| formula | space group | system | theory | remark | result |
|---|---|---|---|---|---|
| Zr4Cu3 | I4/mmm | - | PBEsol | - | enthalpy of formation -0.13 eV per atom |
| CdCs<sub>2</sub>HgLi<sub>2</sub>Se<sub>4</sub> | C222 | - | N12 | - | speed of sound (longitudinal, polycrystalline) 2.718 km s⁻¹; polycrystalline transverse sound velocity 1.569 km s⁻¹; Debye temperature from elastic constants 169.8 K |
| HgO<sub>4</sub>Zn<sub>3</sub> | Pmn2<sub>1</sub> | Au<sub>Hg</sub>, 1 in 4 | r2SCAN+D4 | - | total magnetic moment per cell 0.996 μB; largest on-site spin moment 0.287 μB |
| MoPt3 | I4/mmm | (100) surface, 5.8 Å film | mBEEF | - | DOS within ~0.2 eV of E<sub>F</sub> 1.087 states/eV per atom |
| (1 0 0) Ge<sub>3</sub>NbSiTi surface | C2 | 8.6 Å film | r2SCAN | - | surface formation energy 1.57 J/m^2 |
| Ta2Nb5 | I4/mmm | neutral Nb vacancy (site 1 of 3), 35-atom cell | r2SCAN+SOC | - | DOS within ~0.4 eV of E<sub>F</sub> 1.315 states/eV per atom |
| (0 0 1) Ni<sub>2</sub>Si<sub>4</sub>Ti<sub>3</sub> surface | C2/m | 13.6 Å film | v2-sregTM | - | DOS within ~0.2 eV of E<sub>F</sub> 0.590 states/eV per atom |
| Ca2CuGa3Al4 | P-4m2 | - | HISS | - | DOS within ~0.4 eV of E<sub>F</sub> 0.206 states/eV per atom |
| Mg5Pt2 | P-1 | neutral Mg vacancy (next to 4 Mg and 4 Pt), 28-atom cell, Pt-rich | HSE06 | doubtful: it includes the strain energy of another functional's geometry | defect formation enthalpy ΔH<sub>f</sub> 0.83 eV |
| (0 0 1) monoclinic GeMnO<sub>3</sub> surface | - | 7.7 Å film | HSE06 | not the ground state | ionization potential (IP) 6.22 eV |
| Ge<sub>4</sub>Si<sub>3</sub>Sn | Pm | V<sub>Si</sub><sup>0</sup> (site 1 of 6), 32-atom cell | r2SCAN | - | calculated gap between the highest occupied and lowest unoccupied levels 0.000 eV |
| Sc<sub>2</sub>TiZn<sub>3</sub> | P4/mmm | - | PBEsol | - | incompressibility 95 GPa |
| BrLa<sub>5</sub>Sn<sub>3</sub> | P6<sub>3</sub>/mcm | V<sub>Sn</sub><sup>0</sup>, 36-atom cell | r2SCAN | - | DOS within ~0.4 eV of E<sub>F</sub> 0.830 states/eV per atom |
| Li<sub>2</sub>PbS<sub>2</sub>Se | Cmc2<sub>1</sub> | - | HSE06 | - | volume 24.2 Å3/atom |
| Al<sub>4</sub>As<sub>4</sub>In<sub>3</sub>Sb<sub>3</sub> | Cm | - | r2SCAN+D4 | - | calculated gap between the highest occupied and lowest unoccupied levels 0.029 eV |
| AlNi<sub>3</sub>Ru<sub>2</sub>Si<sub>4</sub> | Cmmm | - | r2SCAN | - | DOS within ~0.4 eV of E<sub>F</sub> 0.299 states/eV per atom; isotropic shear modulus μ (Hill approximation) 73.38 GPa; E<sub>VRH</sub> 199.2 GPa; ν<sub>H</sub> 0.357; speed of sound (longitudinal, polycrystalline) 6.699 km s⁻¹; polycrystalline transverse sound velocity 3.157 km s⁻¹ |
| Ge<sub>6</sub>Si<sub>5</sub>Sn | P2 | P<sub>Ge</sub> (next to 3 Si and 1 Sn), 1 in 12 | HSE06 | doubtful: it includes the strain energy of another functional's geometry | substitution energy E<sub>sub</sub> 0.59 eV |
| PdS<sub>2</sub>Se<sub>4</sub>V<sub>2</sub> | C2/m | two-dimensional crystal, 2 layers | r2SCAN+SOC | - | DOS within ~0.2 eV of E<sub>F</sub> 0.239 states/eV per atom |
| rutile GeO<sub>2</sub> | P4<sub>2</sub>/mnm | Nb<sub>Ge</sub>, 1 in 16 | vdW-DF | - | total magnetic moment per cell 0.926 μB; largest on-site spin moment 0.677 μB |
| SrCa5Zn4 | P4/mmm | (110) surface, 10.4 Å film | BEEF-vdW | doubtful | DOS within ~0.2 eV of E<sub>F</sub> 1.018 states/eV per atom |
| (1 0 0) CsSSe<sub>2</sub>V surface | P-1 | 10.9 Å film | r2SCAN | - | ionization potential (IP) 3.76 eV |
| Al<sub>2</sub>As<sub>4</sub>In<sub>3</sub>Sb | Cm | - | r2SCAN | - | hole effective mass (harmonic mean over directions) 0.337 m_0 |
| Zr10IrSb5 | C2 | neutral Ir-on-Zr antisite (15-fold site), 32-atom cell | HSE06 | - | DOS within ~0.4 eV of E<sub>F</sub> 0.555 states/eV per atom |
| (0001) In<sub>3</sub>ScZr<sub>3</sub> surface | P6<sub>3</sub>/m | 12.2 Å film | MS-PBEl | - | work function φ 3.79 eV |